First-principles data

## HfNCl [R3̄m, no. 166]
r²SCAN+rVV10 results
incompressibility: 58 GPa